{"compound": "calcium- and tin-codoped wurtzite GaN, with 4.17% and 4.17% of cation sites occupied, respectively", "system": "σ = 0, single SQS configuration, Ga44Ca2Sn2N48", "method": "LDA", "remark": "not checked against measurements", "longitudinal sound speed along c at open circuit [km/s]": 7.78}
{"compound": "strontium- and germanium-codoped wurtzite AlN, with 25% and 25% of cation sites occupied, respectively", "system": "σ = 0, single SQS configuration, Al24Sr12Ge12N48", "method": "LDA", "longitudinal sound speed along c at open circuit [km/s]": 7.51}